When Ba2TiSnO6 (Fm-3m) is calculated with GW (G0W0@PBE), the calculated band gap is 4.7 eV.